When cubic Hf6Ga2O (Fm-3m) is calculated with DFT-HSE06, the theoretical energy gap is 0.30 eV.
When monoclinic Mo2SiTeSe5 (P2) is calculated with DFT-HSE06, the theoretical energy gap is 1.79 eV.